- AsGa2N (Cm, No. 8): r2SCAN meta-GGA mixing enthalpy with respect to P63mc GaN and P63mc GaAs 202.3 meV per atom